Formula & Symmetry & System & Theory & Remark & Result \\
\hline
monoclinic HfO2 & P21/c & interstitial B, net spin 0 μB at charge +3 and 1 μB at charge +2, in a metastable form at charge +3 & HISS & one charge is never the lowest (negative U); the host also self-traps holes; from an extrapolated curve; such barriers missed their lab check, and real ones can be far lower & E_b (Marcus), hole capture, q = +2 0.89 eV \\
zinc-blende SiGe & F-43m, no. 216 & substitutional chromium impurity at the silicon site, ordered alloy, total magnetic moment 2 μB for q = 0 and 3 μB for q = -1 & DFT (r2SCAN) & may be a broken-symmetry spin state; the carrier changes its orbital on the way; such barriers missed their lab check, and real ones can be far lower & activation barrier for capture of an electron at charge 0, Marcus model 0.03 eV; E_b (Marcus), hole capture, q = -1 0.65 eV \\
diamond cubic Si & Fd-3m, no. 227 & chlorine–antimony defect pair (Clᵢ–Sb(Si)), μ_tot(q = +1) = 1 μB, μ_tot(q = 0) = 0 μB, q = 0 in a metastable atomic configuration & HISS & one charge is never the lowest (negative U); the pair isn't bound at some charges; other motions may carry the capture; one vibration describes it poorly; such barriers missed their lab check, and real ones can be far lower & E_b (Marcus), hole capture, q = 0 0.52 eV \\
wurtzite GaN & P6₃mc, no. 186 & vacancy–tin defect pair (V(N)–Sn(Ga)), M_tot = 0 μ_B at q = +2, M_tot = 1 μ_B at q = +1 & DD-r2SCAN & such barriers missed their lab check, and real ones can be far lower & activation barrier for capture of an electron at charge +2, Marcus model 0.02 eV; E_b,p (classical, CC diagram, q = +1 before capture) 1.44 eV; E_b (Marcus), hole capture, q = +1 1.39 eV \\
bixbyite In2O3 & Ia-3 & vacancy of In, on the In site with 6 O neighbours at a mean 2.19 Å, net spin 2 μB at charge +1 and 1 μB at charge 0 & DD-r2SCAN & the same atoms are lower as another defect; the host also self-traps holes; such barriers missed their lab check, and real ones can be far lower & E_b (Marcus), hole capture, q = 0 0.02 eV \\
monoclinic InGaZnO₄ & P2/m, no. 10 & oxygen–indium divacancy (V(O)–V(In)), ordered-cation model, In site coordinated by 6 O at 2.19 Å on average and O site by 3 In and 1 Zn at 2.12 Å on average, total magnetization 1 μB (q = 0) and 0 μB (q = -1) & DFT (r2SCAN) & from an extrapolated curve; such barriers missed their lab check, and real ones can be far lower & activation barrier for capture of an electron at charge 0, Marcus model 0.42 eV; E_b,p (classical, CC diagram, q = -1 before capture) 0.02 eV; E_b (Marcus), hole capture, q = -1 0.02 eV \\
beta-Si₃N₄ & - & substitutional silver impurity at the silicon site, M_tot = 3 μ_B at q = 0, M_tot = 2 μ_B at q = -1 & HISS & such barriers missed their lab check, and real ones can be far lower & E_b (Marcus), hole capture, q = -1 0.09 eV \\
3C-GaP & - & substitutional ruthenium impurity at the gallium site, M_tot = 0 μ_B at q = +1, M_tot = 1 μ_B at q = 0 & DFT (r2SCAN) & such barriers missed their lab check, and real ones can be far lower & activation barrier for capture of an electron at charge +1, Marcus model 1.41 eV; E_b,p (classical, CC diagram, q = 0 before capture) 0.46 eV; E_b (Marcus), hole capture, q = 0 0.34 eV \\
4H-SiC & P6₃mc, no. 186 & iron at an interstitial site, μ_tot(q = +1) = 3 μB, μ_tot(q = 0) = 2 μB, q = +1 in a metastable atomic configuration & DD-r2SCAN & such barriers missed their lab check, and real ones can be far lower & activation barrier for capture of an electron at charge +1, Marcus model 1.18 eV; E_b (Marcus), hole capture, q = 0 1.25 eV \\
alpha-quartz SiO2 & P3221 & S on O's site, net spin 0 μB at charge +2 and 1 μB at charge +1 & hybrid DFT (HSE06) & it has rearranged away from the named sites; the same atoms are lower as another defect; one vibration describes it poorly; from an extrapolated curve; such barriers missed their lab check, and real ones can be far lower & activation barrier for capture of an electron at charge +2, Marcus model 2.26 eV; E_b (Marcus), hole capture, q = +1 0.65 eV \\
diamond-cubic Ge & Fd-3m, no. 227 & fluorine–vacancy defect pair (Fᵢ–V(Ge)), M_tot = 1 μ_B at q = 0, M_tot = 2 μ_B at q = -1 & hybrid DFT (HSE06) & the spin is unsure; such barriers missed their lab check, and real ones can be far lower & activation barrier for capture of an electron at charge 0, Marcus model 0.30 eV; E_b (Marcus), hole capture, q = -1 0.09 eV \\
B4 ZnO & - & oxygen divacancy (V(O)–V(O)), M_tot = 1 μ_B at q = +3, M_tot = 0 μ_B at q = +2 & hybrid DFT (HSE06) & one charge is never the lowest (negative U); the pair isn't bound at some charges; such barriers missed their lab check, and real ones can be far lower & activation barrier for capture of an electron at charge +3, Marcus model 0.30 eV; E_b,p (classical, CC diagram, q = +2 before capture) 0.10 eV; E_b (Marcus), hole capture, q = +2 0.09 eV \\
rock-salt MgO & - & substitutional phosphorus impurity at the oxygen site, M_tot = 0 μ_B at q = +5, M_tot = 1 μ_B at q = +4 & HISS & it has rearranged away from the named sites; one charge is never the lowest (negative U); an unsure charge correction; the carrier changes its orbital on the way; one vibration describes it poorly; such barriers missed their lab check, and real ones can be far lower & activation barrier for capture of an electron at charge +5, Marcus model 0.41 eV; E_b,p (classical, CC diagram, q = +4 before capture) 0.16 eV; E_b (Marcus), hole capture, q = +4 0.00 eV \\
2H-AlN & - & substitutional ruthenium impurity at the aluminum site, M_tot = 0 μ_B at q = +1, M_tot = 1 μ_B at q = 0 & DD-r2SCAN & such barriers missed their lab check, and real ones can be far lower & activation barrier for capture of an electron at charge +1, Marcus model 2.17 eV; E_b,p (classical, CC diagram, q = 0 before capture) 1.95 eV; E_b (Marcus), hole capture, q = 0 1.63 eV \\
zinc-blende InP & F-43m & Ir on In's site, net spin 1 μB at charge +1 and 2 μB at charge 0 & hybrid DFT (HSE06) & the spin is unsure; such barriers missed their lab check, and real ones can be far lower & activation barrier for capture of an electron at charge +1, Marcus model 0.31 eV; E_b (Marcus), hole capture, q = 0 0.37 eV \\
beta-Ga2O3 & C2/m & vacancy of O next to interstitial H, on the O site with 3 Ga neighbours at a mean 1.91 Å, net spin 0 μB at charge +3 and 1 μB at charge +2, in a metastable form at charge +3 & DD-r2SCAN & it has rearranged away from the named sites; one charge is never the lowest (negative U); the pair isn't bound at some charges; one vibration describes it poorly; the host also self-traps holes; from an extrapolated curve; such barriers missed their lab check, and real ones can be far lower & E_b (Marcus), hole capture, q = +2 0.13 eV \\
zinc-blende GaAs & F-43m & vacancy of Ga, net spin 1 μB at charge -2 and 0 μB at charge -3 & DFT (r2SCAN) & from an extrapolated curve; such barriers missed their lab check, and real ones can be far lower & activation barrier for capture of an electron at charge -2, Marcus model 0.16 eV; E_b,p (classical, CC diagram, q = -3 before capture) 0.81 eV; E_b (Marcus), hole capture, q = -3 0.44 eV \\
HfSiO4 & I41/amd & vacancy of Hf, net spin 1 μB at charge -3 and 0 μB at charge -4 & DFT (r2SCAN) & one charge is never the lowest (negative U); less sure for a partly filled level; a real capture probably passes through an excited state; such barriers missed their lab check, and real ones can be far lower & E_b (Marcus), hole capture, q = -4 0.27 eV \\
CuAu-I ordered InGaAs₂ & - & substitutional iridium impurity at the gallium site, M_tot = 0 μ_B at q = +2, M_tot = 1 μ_B at q = +1 & DD-r2SCAN & such barriers missed their lab check, and real ones can be far lower & activation barrier for capture of an electron at charge +2, Marcus model 0.33 eV; E_b,p (classical, CC diagram, q = +1 before capture) 0.01 eV; E_b (Marcus), hole capture, q = +1 0.01 eV \\
alpha-Al₂O₃ & R-3c, no. 167 & ruthenium at an interstitial site, M_tot = 1 μ_B at q = +1, M_tot = 2 μ_B at q = 0 & hybrid DFT (HSE06) & the spin is unsure; such barriers missed their lab check, and real ones can be far lower & activation barrier for capture of an electron at charge +1, Marcus model 0.01 eV \\